DFT results

| Compound | Symmetry | Case | Functional | Remark | Result |
|---|---|---|---|---|---|
| a-Si:H with 10 at.% H (H12Si108 model) | - | reaction Si-H + HBr → Si-Br + H2 of one molecule with one Si-H bond, at one 1.5 Å bond picked as typical, with the attacked Si bonded to H at 1.50, Si at 2.38, Si at 2.39 and Si at 2.41 Å, and the leaving H to 1 Si | PBE0-D3(BJ) on r2SCAN+rVV10 geometries | a learned potential made the glass | theoretical band gap Eg at Γ of the pristine host (no molecule present) 2.23 eV; theoretical cell bandgap at the Γ point with the molecule adjacent, prior to reaction 2.24 eV; theoretical Γ-point band gap of the cell at the transition state 2.27 eV; theoretical product-state energy gap of the cell at the Gamma point 2.21 eV |
| amorphous oxide with a metal composition of In:Ga:Zn = 2:1:2 | - | O atom (bonded to 1 In, 1 Ga and 1 Zn; to 2 In, 1 Ga and 1 Zn without the defect; 2.38 Å from the defect) at an O vacancy (charge +2; the missing O was bonded to 2 In and 1 Zn; nearest metals In at 2.3 Å, Zn at 2.6 Å, Zn at 2.8 Å, In at 2.9 Å and Zn at 3.2 Å) | r²SCAN | not checked against measurements; a learned potential made the glass; without the cell's charged background, about 0.2 eV higher per unit of positive charge; with the core hole its sign may differ | O 1s binding energy shift without final-state effects, relative to the O average in the defect-free film -0.13 eV; initial-state chemical shift of the O 1s XPS binding energy from the same atom's defect-free value -0.18 eV |
| aqueous protolytic equilibrium [Zn(C2H3N3)2(H2O)4]²⁺ ⇄ [Zn(C2H2N3)(C2H3N3)(H2O)4]⁺ + H⁺ | - | ligand, in any protonation state: 1,2,4-triazole | r2SCAN-D4/SMD//B3LYP-D4 with 12 explicit outer waters | the same calculation in ωB97M-V/SMD missed its lab check; the method's mean absolute error on like measurements is 2.6 log units | −log₁₀ Ka (T = 25 °C) 3.6 |
| tetragonal SrTiO3 | I4/mcm | Ru on Ti's site, charge 0, spin 1, about C1 symmetry | HSE06 | some of the distortion may be the host's own | spin population summed over all O atoms 0.53 electrons; spin population summed over all Ru atoms 1.45 electrons; spin population summed over all Sr atoms 0.00 electrons; spin population summed over all Ti atoms 0.01 electrons |
| amorphous oxide with a metal composition of In:Ga:Zn = 1:1:4 | - | O atom (bonded to 2 In and 2 Zn; 3.69 Å from the defect) at interstitial H (charge +1; as a hydroxyl; nearest metals Zn at 2.4 Å, Ga at 2.4 Å, Zn at 2.6 Å, In at 2.7 Å and Ga at 3.3 Å) | r²SCAN | not checked against measurements; a learned potential made the glass; includes a lasting rearrangement of the glass; without the cell's charged background, about 0.2 eV higher per unit of positive charge; with the core hole its sign may differ | O 1s binding energy shift without final-state effects, relative to the O average in the defect-free film 0.55 eV; initial-state chemical shift of the O 1s XPS binding energy from the same atom's defect-free value 0.11 eV |
| beta-Ga2O3 | - | Ca–Al defect pair (CaGa–AlGa), charge -1, on the Ga site with 6 O at 1.94 to 2.07 Å, atom: O with 1 Ga at 1.80 Å, 1 Al at 1.82 Å and 1 Ca at 2.21 Å, 1.8 Å from the defect | r²SCAN | - | ground-state partial charge on oxygen from Bader analysis -1.44 e; change in O Bader charge relative to the perfect crystal -0.14 e |
| bixbyite In2O3 | Ia-3, no. 206 | Rh substituting for In (RhIn), charge +2, spin 1, on the In site with 6 O at a mean 2.18 Å, about Ci symmetry, nucleus: Rh with 6 O at 1.87 to 2.03 Å, part of the defect and with the most spin | r2SCAN on HSE06 geometries | - | Voronoi atomic spin population ρ 1.084 electrons |
| Tl-doped SiGe (F-43m, 3.7×10²⁰ cm⁻³, 1.56% of Si sites substituted) | - | ordered alloy, periodic array of neutral dopants, at the undoped r2SCAN lattice, no spin-orbit coupling | LAK on r2SCAN geometries | not checked against measurements | Fermi-surface spectral weight of the unfolded band 63 %; fraction of the band's weight on thallium at the Fermi surface 8.8 %; projected weight of the undoped band on the atom to be replaced, at the Fermi surface 0.6 % |
| polar orthorhombic (Pca21) ZrO2 | - | (011) film at 0% biaxial strain, uniform polarization reversal through the tetragonal structure | r2SCAN+rVV10 | this method missed its lab check; real films switch at far lower fields | intrinsic Ec from the steepest slope of the path (forward) 10.7 MV/cm; intrinsic coercive field from the maximum slope of the switching path, backward 10.8 MV/cm |
| GaMe3 adsorbed on bare WC(0001), ending in W | - | coverage 1.14 per nm², intact | vdW-DF2 | at best metastable, as a reacted form is lower in r2SCAN+rVV10 | closest bonding distance of adsorbate Ga to surface W 2.84 Å |
| baddeleyite-type HfO2 | - | Pb substituting for Hf (PbHf), charge +1, spin 1/2, about C1 symmetry, nucleus: O with 3 Hf at 2.04 to 2.16 Å, 2.66 Å from the atom with the most spin | HSE06 | - | isotropic hyperfine parameter a for ¹⁷O -10.8 MHz; anisotropic part b of the ¹⁷O hyperfine interaction (A∥ = a_iso + 2b) -11.7 MHz; Voronoi atomic spin population ρ 0.068 electrons; net s-electron spin within the atom's projector augmented-wave sphere 0.002 electrons; net p-electron spin within the atom's projector augmented-wave sphere 0.061 electrons |
| Si2N2O | Cmc21 | Ni migration by the interstitial mechanism, path: the lowest for long-range travel along one line, charge 0 | HSE06 | a rival form or path lies close; not checked against measurements | activation volume for migration (positive when the barrier increases with pressure) 3.2 Å3; biaxial strain sensitivity of the activation energy for migration, (001) plane, tension positive -32 meV/%; strain coefficient of the migration energy under uniaxial tension along [100] -1 meV/% |
| NiSi | Pnma, no. 62 | randomly distributed Ir_Ni substitutional defects, 12.0 per 100 lattice sites, or 24% of the Ni sites | GGA-PBEsol | - | RMS atomic displacement from lattice sites 0.07 Å; largest principal strain against the perfect crystal at equal volume, in any cell, uncertain by up to 2 points 1.9 % |
| reaction Ru(acac)2(CO)2* → Ru(CH3C(O)CC(CH3)O)(acac)(CO)2* + H* on Al-terminated RuAl(100) precovered with 2.5 CH3 per nm² | - | 1.61 nm² cell, acac: acetylacetonate | harmonic transition-state theory on RPBE//rev-vdW-DF2 | the barrier may be far too high, as the path may not begin at the reactant's lowest pose; may be too fast, as any rise to the separated fragments isn't counted | log10 of the forward rate constant in s⁻¹ at 200 °C -2.1; log10 of the forward rate constant in s⁻¹ at 300 °C 0.5; log10 of the forward rate constant in s⁻¹ at 400 °C 2.4 |
| amorphous hydrogenated silicon carbonitride (a-SiCN:H) containing 21 at.% hydrogen (Si46N32C26H28 model) | - | reaction Si-C + H2 → Si-H + H-C of one molecule with one Si-C bond, at one 1.91 Å bond picked as typical, with the attacked Si bonded to 2 N and 2 C, and the leaving C to 1 H and 3 Si at angles of 97°, 112° and 127° to the bond, with the molecule beside it, before it reacts | r2SCAN+rVV10 | the glass is a bond-switching model | Bader charge on Si at the site of attack 2.91 e; q_Bader(leaving C) -2.11 e; Bader charge of the molecule's attacking hydrogen 0.01 e; Bader effective charge of the H atom that undergoes transfer -0.02 e |
| oxygen vacancy (V_O) in the vicinity of the Si4O5N2/Si(001) interface | - | 0.3 Å into the amorphous Si4O5N2 from interface 1, total charge 0, reaction: Si-Si + H2S → Si-SH + H-Si | r2SCAN + transition-state theory with a kT/h prefactor | one path at one site in one model; not checked against measurements | log10 kf (kf in s⁻¹, ZPE-corrected) at 125 °C -13.2; log10 kf (kf in s⁻¹, ZPE-corrected) at 400 °C -2.3; log10 of the ZPE-corrected reverse rate constant in s⁻¹ at 125 °C -14.1; log10 of the ZPE-corrected reverse rate constant in s⁻¹ at 400 °C -2.9 |
| gas-phase dissociation Hf(SiH3)(NMe2)3 → Hf(NMe2)3 + SiH3 | - | - | B2GP-PLYP-D3(BJ)//ωB97X-D3(BJ) | not checked against measurements | energy required to break the bond at T = 0 K 3.18 eV |
| wurtzite-structure Zn0.67Mg0.33O with 4.17% cation-site occupancy by silicon and 4.17% charge-compensating metal-site vacancies | - | stress-free, one quasi-random Zn28Mg16Si2O48 cell | r²SCAN | not checked against measurements | c-axis longitudinal acoustic velocity with piezoelectric stiffening 6.48 km/s |
| C on Si's site near the interface of nitrided SiO2 on the polar faces of 4H-SiC | - | 0.7 Å into the 4H-SiC from interface 1, the Si face, (0001), of 4H-SiC against nitrided SiO2, at a site bonded to 3 C + 1 N | HSE06 | one site in one model | total spin magnetization in charge state 0 0.00 μ_B; shortest bond length of the C atom, to N, charge state 0 1.535 Å; intrinsic atomic orbital (IAO) partial charge of C in charge state 0 0.19 e |
| gaseous Ti2(dmae)4(C2H4O2)2 in the saturated vapor over solid Ti2(dmae)4(C2H4O2)2 (C2H4O2 has SMILES [O-]CC[O-]) | - | molecular crystal, space group P-1, 1 formula unit per primitive cell | PBE0-D4//rev-vdW-DF2 | the same calculation in rev-vdW-DF2 missed its lab check on differences between like compounds; melting and decomposition are ignored; this method overstates metal-organics' vapor pressures, on average over tenfold | vapour-phase mole fraction at the temperature where the vapour pressure reaches 1 Torr 0.49 |
| GaN:F (P63mc, [F] = 1.2×10²¹ cm⁻³, 2.78% of N sites) | - | periodic array of neutral dopants, at the undoped r2SCAN lattice, site symmetry m, no spin-orbit coupling | r²SCAN | not checked against measurements; another form is close in energy, and other methods may prefer it | theoretical eigenvalue gap between occupied and empty bands of the doped system on the k-mesh used 1.419 eV |
| diamond (C) | - | substitutional Ir impurity (IrC), charge -1, no free-carrier scattering, 1e20 defects/cm³ | r2SCAN + T-matrix and Boltzmann transport | this method missed its lab check on dopants that give free carriers | avg. phonon-defect scattering rate (ΔM only, f = 4 THz) 31 ns⁻¹; avg. phonon-defect scattering rate (ΔM only, f = 6 THz) 1600 ns⁻¹; avg. phonon-defect scattering rate (ΔM only, f = 8 THz) 220 ns⁻¹; avg. phonon-defect scattering rate (ΔM only, f = 12 THz) 73 ns⁻¹; avg. phonon-defect scattering rate (ΔM only, f = 16 THz) 54 ns⁻¹; avg. phonon-defect scattering rate (ΔM only, f = 24 THz) 76 ns⁻¹ |
| amorphous oxide of In and Ga in the atomic ratio 2:1 | - | Ga atom (bonded to 4 O at 1.83 to 1.86 Å), defect-free, quenched sample 7 | LAK on r2SCAN geometries | such values missed their lab check; a learned potential made the glass | ⁷¹Ga NMR quadrupolar coupling parameter C_Q -20.0 MHz |
| Al adatom (single) on Al(111), top layer Al_3Cu in composition | - | - | transition-state theory on RPBE with r2SCAN+rVV10's prefactor | not checked against measurements; the added element's arrangement is assumed | per-path rate constant for hopping in the lowest-barrier direction at 25 °C 4500 s⁻¹; per-path rate constant for hopping in the lowest-barrier direction at 100 °C 320000 s⁻¹; per-path rate constant for hopping in the lowest-barrier direction at 250 °C 4.1e+07 s⁻¹; per-path rate constant for hopping in the lowest-barrier direction at 400 °C 6e+08 s⁻¹ |